the gas-phase reaction HfCpCl3 + Si(NH2)4 → Hf(NHSi(NH2)3)Cl3 + CpH, second reactant: a molecular model of an amino group; surface modeled: silicon nitride
functional: PW6B95-D3(BJ)//ωB97X-D3(BJ)
remark: not checked against measurements; another of the model's groups binds in the highest saddle, which may lie too low
enthalpy barrier at 298 K with respect to the free reactants on the singlet potential energy surface: 51.7 kJ/mol

gas-phase reaction Hf(OiPr)4 + H2S → Hf(OiPr)3(SH) + iPrOH
functional: PBE0-D3(BJ)
remark: not checked against measurements; the saddle lies below the separated products; the barrier from the reactants' complex may be much higher
ΔH‡ (298 K), one step, relative to separated reactants: -2.5 kJ/mol
entropy of activation at 298 K and 1 bar (elementary step, from separated reactants): -180 J/(mol K)

the gas-phase ligand exchange MoO2Br2 + SiH2I2 → MoO2BrI + SiH2BrI
functional: PW6B95-D3(BJ)//ωB97X-D3(BJ)
remark: not checked against measurements
enthalpy barrier at 298 K with respect to the free reactants on the singlet potential energy surface: 83.1 kJ/mol

ligand-exchange pathway from CuCl + SiH2I2 to CuI + SiH2ClI in the gas phase
functional: r²SCAN-D4//ωB97X-D3(BJ)
remark: not checked against measurements; the saddle lies below the separated products
enthalpy barrier at 298 K with respect to the free reactants on the singlet potential energy surface: -90.3 kJ/mol

the gas-phase reaction Si(CH3)3(N(CH3)2) + Si(NH2)(OSiH3)3 → Si(CH3)3(NHSi(OSiH3)3) + HN(CH3)2, second reactant: a molecular model of an amino group on oxide; surface modeled: silicon oxynitride
functional: PBE0-D3(BJ)//ωB97X-D3(BJ)
remark: not checked against measurements
enthalpy barrier at 298 K with respect to the free reactants on the singlet potential energy surface: 92.9 kJ/mol

the gas-phase reaction Al(CH3CH(CH3)O)Cl2 → AlHCl2 + CH3C(CH3)O
functional: optB88-vdW//PBE0-D3(BJ)
remark: the same calculation in ωB97M-V missed its lab check on main-group barriers; the saddle lies below the separated products
single-step activation enthalpy at 298 K: 102.9 kJ/mol

formation of PtH2(CH2CHCH2)2 from Pt(CH2CHCH2)2 and H2 by gas-phase oxidative addition
functional: CCSD(T)//ωB97X-D3(BJ)
remark: the same calculation in ωB97M-V missed its lab check on activation energies; its basis overbinds saddles with such heavy atoms, so the barrier is probably too low
enthalpy barrier at 298 K with respect to the free reactants on the singlet potential energy surface: 69.1 kJ/mol

gas-phase reaction HfCl3(NHEt) → HfHCl3 + HN=CHMe
functional: r²SCAN-D4//PBE0-D3(BJ)
remark: not checked against measurements; the saddle lies below the separated products
single-step enthalpy barrier at 298 K: 161.4 kJ/mol